Compound & Symmetry & Case & Functional & Temperature of its mean structure's first change of symmetry in dynamics under a universal potential [K] \\
\hline
TiRh & P4/mmm, tetragonal & temperature: 1600 & PET-OMat, by heating in classical dynamics & 250 \\
rock salt GeTe & - & temperature: 1200 & PET-MAD, by heating in classical dynamics & 112 \\
SrMg5P4 & P-3m1, trigonal & temperature: 2400 & PET-MAD, by heating in classical dynamics & 2025 \\